Calculated properties

Calculations on ZrNb₃CN₃ (Pm, monoclinic) with PBEsol yield a d_min(Zr–first shell) of 2.247 Å and a maximum distance from Zr to its first-shell neighbors of 2.283 Å.
Calculations on CuAgZr₄ (C2/m, monoclinic) with r²SCAN yield a d_min(Zr–first shell) of 2.888 Å and a maximum distance from Zr to its first-shell neighbors of 3.638 Å.
With PBEsol, we obtain for TiZrSiGe (Pm, monoclinic) a d_min(Zr–first shell) of 2.654 Å and a maximum distance from Zr to its first-shell neighbors of 2.908 Å.
Calculations on ZrCu₂CaS₄ (Pc, monoclinic) with PBEsol yield a d_min(Zr–first shell) of 2.563 Å and a maximum distance from Zr to its first-shell neighbors of 2.827 Å.